Computed values

When an extra K atom in hydrogenated amorphous carbon (a-C:H) with 36% H (mean over cells' lowest sites) is calculated with HSE06 on r2SCAN geometries (remark: not checked against measurements; the glass is a bond-switching model; charge or spin leaves the guest in some cells), the transition level above valence band (+1/0) is 2.20 eV.
We ran DD-RSH-CAM on interstitial Ta in ceria (CeO2) (Fm-3m) (remark: a lower state may be missing; spin-orbit coupling matters here, and is left out; less sure for a partly filled d or f shell; r2SCAN misplaces the host's 4f levels; an unsure finite-size correction; this method missed its lab check) and found that its transition level above valence band (+5/+3) is 2.94 eV and its transition level below conduction band (+5/+3) is 2.20 eV.
When a pair made of a Mg monovacancy and B at the Mg position in periclase (magnesium oxide) (in its lowest form at each charge) is calculated with HSE (remark: not checked against measurements), the transition level above valence band (0/-1) is 0.65 eV, the pressure coefficient of the transition level's height above the valence band (0/-1) is 3 meV/GPa and the pressure coefficient of the transition level's depth below the conduction band (0/-1) is 61 meV/GPa.
When Pb on Hf's site in HfZrO4 (Cmmm) is calculated with G0W0 from r2SCAN + r2SCAN relaxation energies (remark: spin-orbit coupling matters here, and is left out; the host's gap may be too narrow; not converged with the cell's size; not checked against measurements), the transition level above valence band (0/-2) is 2.85 eV.
We ran HSE on a pair made of a H interstitial defect and a N monovacancy in wurtzite aluminum nitride (in its lowest form at each charge) (remark: not checked against measurements) and found that its transition level above valence band (-1/-2) is 5.25 eV, its pressure coefficient of the transition level's height above the valence band (-1/-2) is 11 meV/GPa and its pressure coefficient of the transition level's depth below the conduction band (-1/-2) is 33 meV/GPa.
When Te on Si's site in diamond cubic Si (Fd-3m) is calculated with HSE (remark: a less sure level; may be too deep), the transition level above valence band (+1/0) is 0.95 eV and the transition level below conduction band (+1/0) is 0.19 eV. Experiment gives Si (Fd-3m) a defect level below the conduction band of 198.8 meV (for Te, neutral substitutional donor, ground state 1s(A1)) and a defect level below the conduction band of 202 meV (for Te, donor, thermal ionisation energy).
When free-standing monolayer 2H-MoTe₂ with a vacancy on the Mo site and an adjacent adsorbed H atom is calculated with r2SCAN+rVV10+SOC (remark: the same atoms are lower as another defect; its spin or shape changed in this method; such values missed their lab check), the transition level above valence band (+1/0) is -0.07 eV, the transition level below conduction band (+1/0) is 1.10 eV and the transition level relative to the vacuum level (+1/0) is -5.01 eV.
We ran DD-r2SCAN on Fe at the Hf position in monoclinic hafnium oxide (in its lowest form at each charge) (remark: the spin is unsure; not checked against measurements) and found that its transition level above valence band (0/-1) is 0.94 eV, its pressure coefficient of the transition level's height above the valence band (0/-1) is 11 meV/GPa and its pressure coefficient of the transition level's depth below the conduction band (0/-1) is -3 meV/GPa.
When Au on Ga's site in CuAu-ordered GaAlAs2 (P-4m2) (an ordered alloy) is calculated with DD-RSH-CAM (remark: spin-orbit coupling matters here, and is left out; less sure for a partly filled d or f shell), the transition level above valence band (+1/0) is 0.34 eV, the transition level below conduction band (+1/0) is 1.70 eV, the transition level above valence band (0/-1) is 0.59 eV, the transition level below conduction band (0/-1) is 1.45 eV, the transition level above valence band (-1/-2) is 1.02 eV and the transition level below conduction band (-1/-2) is 1.02 eV.
When Zn on Sn's site in free-standing monolayer SnO is calculated with r2SCAN+rVV10+SOC (remark: such values missed their lab check), the transition level above valence band (0/-1) is 2.88 eV, the transition level below conduction band (0/-1) is 0.53 eV and the transition level relative to the vacuum level (0/-1) is -2.98 eV.
We ran r2SCAN with HSE06 band edges on Au on Y's site in cubic Y2O3 (Ia-3) (on the 24d site with 6 O neighbours at a mean 2.28 Å) (remark: spin-orbit coupling matters here, and is left out; less sure for a partly filled d or f shell; may be too deep; the host's gap may be too narrow) and found that its transition level above valence band (0/-2) is 2.79 eV and its transition level below conduction band (0/-2) is 2.87 eV.
When a pair made of P at the Si position and N at the C position in 4H-silicon carbide (in its lowest form at each charge) is calculated with DD-r2SCAN (remark: the pair may not be bound; not checked against measurements), the transition level above valence band (+2/0) is 2.16 eV, the pressure coefficient of the transition level's height above the valence band (+2/0) is 16 meV/GPa and the pressure coefficient of the transition level's depth below the conduction band (+2/0) is -13 meV/GPa.